DFT results

[PBEsol on HSE06 geometries] MgO (space group Fm-3m), Os on Mg's site, charge +3, spin 3/2, about Oh symmetry, nucleus: Mg with 6 O at 2.03 to 2.18 Å, 3.06 Å from the atom with the most spin, mean of 12 alike (remark: the isotropic part lacks core polarization): isotropic HFCC of magnesium-25 = -0.92 MHz, ²⁵Mg axial hyperfine parameter b (A∥ = a + 2b) = -0.20 MHz